First-principles data

According to DFT-r2SCAN, AcCd2BiO6 (space group R3) has a lattice parameter a of 5.846 Å and a cell length c of 15.44 Å. At the DFT-r2SCAN level, silver incorporated on the magnesium sublattice (AgMg) in MgHfAl2 (space group P4/mmm) (sublattice concentration 1/8) shows a lattice parameter a of 4.193 Å, a cell length c of 4.059 Å, an average distance from the dopant site to its 12 nearest neighbors of 2.913 Å and a relative change in volume per atom of -0.512 %.